DFT results

magnesium hafnate (Cmcm) by LAK => directional harmonic mean hole mass ⟨1/mh*⟩⁻¹ 0.916 m₀
HfSnPtS6 (P3m1) by OFR2 => directional harmonic mean hole mass ⟨1/mh*⟩⁻¹ 1.426 m₀